At the PET-OMat-S (machine-learned potential) level, HfTiCSb [P63mc] shows an E_form of -0.74 eV/atom.